GGA-PBEsol gives tetragonal Au1 In12 Pt1 Sr2 in I4/mmm, no. 139 (remark: without LO-TO splitting) a maximum zone-center phonon frequency (no LO-TO splitting) of 192 cm^-1.
PET-OMat-S (machine-learned potential) gives monoclinic Au1 Cu1 Pd6 in P2/m, no. 10 (remark: without LO-TO splitting) a maximum zone-center phonon frequency (no LO-TO splitting) of 221 cm^-1.